At the r2SCAN level, Pt3B2 (R-3c) shows a shear modulus of elasticity of 82 GPa and an elastic modulus of 223 GPa.

According to r²SCAN+rVV10, TmVTeO6 (P-421m) (remark: 4f levels left out) has a computed direct band gap of 3.09 eV.

According to r²SCAN+U, NdMnReO6 (P312) (remark: 4f moments left out) has a highest magnetic moment on any atom of 4.09 μ_B, a magnetization of 0.48 T and an energetic preference for ferromagnetism over the lowest-lying alternative ordering of 1 meV per magnetic atom.

According to r²SCAN+U, Be2MoI2Cl5 (Pma2) has a magnetization M of 0.00 Bohr magnetons per atom.